First-principles data

1. CoFeNi2(110) surface (Pmmm), 8.0 Å film: DFT (LDA) (remark: doubtful: it includes the strain energy of another functional's geometry) γ_surf 2.98 J/m^2